Relaxed structures from a DFT study of Hf on Al's site next to O on N's site in AlN (P63mc)

They can include metastable forms, forms that only their symmetry keeps from distorting, and reference structures, such as a clean host or a free molecule. Many lattices were held, and may come from another functional. Learned potentials proposed many of the starting structures, and made any amorphous part.

A supercell with the defect (79 Al, 1 Hf, 79 N and 1 O atoms, charge -1, net moment 1 μB), relaxed in HSE06:
160
Lattice="-12.4285 0 0 6.2142 -5.3817 9.9579 -1.5536 13.4542 0" pbc="T T T"
Al -12.419 1.785 0.007
Al -9.33 1.799 0.006
Al -10.911 4.535 0.03
Al -7.786 4.49 0.007
Al -6.231 7.175 0.003
Al -1.522 9.806 0.036
Al -12.424 12.54 0.01
N -1.56 4.318 1.845
N -3.253 7.249 1.847
N -10.87 -0.908 1.914
N -7.763 -0.902 1.893
N -4.673 -0.901 1.89
N -1.562 -0.897 1.899
N -9.318 1.779 1.905
N -6.218 1.793 1.894
N -3.127 1.765 1.895
N 0.017 1.759 1.905
N -10.861 4.469 1.944
N -7.771 4.483 1.91
N -4.665 4.486 1.899
N -9.325 7.169 1.901
N -6.244 7.178 1.901
N -10.876 9.87 1.903
N -7.783 9.86 1.901
N -4.686 9.893 1.895
N -1.559 9.884 1.95
Hf -1.394 6.369 2.196
Al -10.865 0.881 2.499
Al -7.763 0.889 2.481
Al -4.673 0.886 2.482
Al -1.56 0.894 2.48
Al 0.017 3.541 2.498
Al -9.307 3.564 2.508
Al -6.215 3.586 2.484
Al -3.127 3.554 2.486
Al -7.77 6.279 2.498
Al -4.698 6.282 2.496
Al -9.333 8.96 2.504
Al -6.224 8.972 2.485
Al -3.142 9.007 2.497
Al -10.863 11.665 2.494
Al -7.77 11.652 2.482
Al -4.672 11.673 2.486
Al -1.566 11.682 2.51
Al -10.78 6.237 2.608
Al 0.015 9.075 2.609
O 0.289 7.344 2.944
N -9.305 -1.77 4.393
N -6.211 -1.801 4.382
N -3.111 -1.788 4.387
N -0.021 -1.754 4.408
N -7.758 0.891 4.381
N -4.663 0.896 4.382
N -1.559 0.905 4.382
N 1.555 0.894 4.397
N -9.296 3.555 4.4
N -6.204 3.589 4.383
N -3.102 3.588 4.38
N 0.011 3.579 4.397
N -7.733 6.281 4.395
N -4.653 6.287 4.391
N -1.548 6.282 4.425
N -9.325 8.962 4.409
N -6.212 8.971 4.391
N -3.113 8.987 4.4
N 1.694 6.19 4.528
N -0.009 9.135 4.529
Al 0.067 7.213 4.863
Al -7.754 -0.895 4.975
Al -4.663 -0.898 4.97
Al -1.571 -0.878 4.989
Al 1.553 -0.898 4.986
Al -9.312 1.776 4.979
Al -6.213 1.796 4.969
Al -3.108 1.802 4.967
Al -0.005 1.789 4.982
Al 1.584 4.435 5.028
Al -7.759 4.485 4.976
Al -4.647 4.491 4.966
Al -1.545 4.501 4.972
Al -9.267 7.166 5.04
Al -6.195 7.177 4.99
Al -3.085 7.177 4.977
Al -7.766 9.861 4.981
Al -4.667 9.874 4.988
Al -1.583 9.917 5.031
Al 1.575 9.908 5.032
N 0.022 7.186 6.845
N -6.205 -3.594 6.88
N -3.115 -3.58 6.89
N -0.025 -3.568 6.922
N 3.134 -3.578 6.918
N -7.761 -0.91 6.869
N -4.662 -0.899 6.859
N -1.568 -0.89 6.89
N 1.551 -0.901 6.883
N -6.226 1.788 6.861
N -3.106 1.803 6.858
N -0.01 1.787 6.879
N 3.1 1.791 6.872
N -7.764 4.485 6.867
N -4.647 4.489 6.858
N -1.547 4.479 6.88
N 1.555 4.456 6.917
N -9.285 7.181 6.929
N -6.204 7.171 6.891
N -3.107 7.185 6.886
Al -4.659 0.901 7.439
Al -6.204 3.59 7.441
Al -1.53 6.29 7.428
Al 1.558 6.28 7.441
Al 0.001 8.969 7.438
Al -6.202 -1.798 7.459
Al -3.121 -1.785 7.488
Al -0.012 -1.78 7.487
Al 3.108 -1.789 7.479
Al -7.783 0.884 7.453
Al -1.567 0.903 7.474
Al 1.545 0.896 7.464
Al -3.103 3.591 7.462
Al -0.004 3.58 7.479
Al 3.12 3.587 7.471
Al -7.748 6.262 7.502
Al -4.648 6.274 7.471
Al -6.211 8.963 7.478
Al -3.117 8.972 7.483
Al 3.123 8.972 7.496
N 4.565 0.839 9.326
N -4.642 0.904 9.304
N -6.192 3.601 9.307
N -4.658 -4.499 9.376
N -1.564 -4.483 9.38
N 1.545 -4.488 9.355
N 4.668 -4.489 9.39
N -6.195 -1.814 9.351
N -3.131 -1.784 9.39
N -0.013 -1.784 9.383
N 3.088 -1.811 9.365
N -1.567 0.901 9.373
N 1.521 0.897 9.355
N -3.106 3.588 9.367
N -0.006 3.587 9.378
N 3.11 3.608 9.36
N -7.756 6.248 9.4
N -4.654 6.273 9.373
N -1.551 6.278 9.35
N 1.553 6.283 9.357
Al -0.002 -3.587 9.946
Al 4.671 -0.946 9.915
Al -6.256 1.768 9.949
Al -3.131 1.792 9.949
Al 3.069 1.823 9.915
Al -4.669 4.47 9.95
Al 1.551 4.493 9.946
Al -3.102 7.171 9.947
Al -0.001 7.174 9.939
Al 3.098 -3.601 9.951
Al 1.551 -0.891 9.955
Al -1.56 4.487 9.952
Al 3.113 7.159 9.954
